DFT results

* Al8Rh2Fe, (001) film, thickness ≈ 11 Å, indices referred to the ordered cell: PBEsol (remark: not the ground state) average DOS within approximately ±0.2 eV of the Fermi level 0.295 states/eV per atom, largest on-site spin moment 0.781 μ_B
* lanthanum vanadite, (100) film, ca. 8 Å thick, outermost oxygen exchanged for selenium: PBEsol average DOS within approximately ±0.2 eV of the Fermi level 0.587 states/eV per atom, near-E_F spin polarization 98.74 %, largest on-site spin moment 1.534 μ_B
* HfTaNb2S8 (space group C2/m), sheet, 1 layer: MS0 average DOS within approximately ±0.2 eV of the Fermi level 0.348 states/eV per atom
* Rh6Fe2B (111) surface (space group Fm-3m), 13.4 Å thick film: r²SCAN average DOS within approximately ±0.2 eV of the Fermi level 0.724 states/eV per atom, near-E_F spin polarization 6.15 %, largest on-site spin moment 3.566 μ_B
* Ga2Y4O (100) surface (space group I4/mmm), 4.5 Å thick film: LDA average DOS within approximately ±0.2 eV of the Fermi level 0.629 states/eV per atom
* ZnCaBa4 (space group P4/mmm): AM05 average DOS within approximately ±0.2 eV of the Fermi level 1.225 states/eV per atom, elastic tensor component C11 44.28 GPa, elastic tensor component C12 5.75 GPa, elastic tensor component C13 17.93 GPa, elastic tensor component C33 22.99 GPa, elastic tensor component C44 13.49 GPa
* ruthenium monoboride (space group I4_1md): r²SCAN+rVV10 average DOS within approximately ±0.2 eV of the Fermi level 0.612 states/eV per atom, ⟨v_F⟩ 3.257 10⁵ m/s
* Sn3GaSc2 (001) surface (space group I4_1/amd), 15.1 Å thick film: LDA average DOS within approximately ±0.2 eV of the Fermi level 0.554 states/eV per atom
* Pd7ScAs2 (100) surface (space group I4/mmm), 6.0 Å thick film: r²SCAN average DOS within approximately ±0.2 eV of the Fermi level 0.469 states/eV per atom
* Al4CoRhRu2 (11-20) surface (space group R3m), 10.4 Å thick film: PBEsol average DOS within approximately ±0.2 eV of the Fermi level 0.711 states/eV per atom
* PtFe3 (100) surface (space group I4/mmm), 7.3 Å thick film: PBEsol average DOS within approximately ±0.2 eV of the Fermi level 1.066 states/eV per atom, near-E_F spin polarization -56.98 %, largest on-site spin moment 2.982 μ_B
* Zr4PtSi (space group P4/mcc), (101) surface, 6.2 Å film: PBEsol average DOS within approximately ±0.2 eV of the Fermi level 1.187 states/eV per atom